With LDA+U, we obtain for the (110) surface plane of Rb2VF2Cl4 in C2/m, no. 12 (film 16.8 angstroms in thickness) (remark: doubtful: it includes the strain energy of another functional's geometry) a surface energy γ of 0.1 J/m².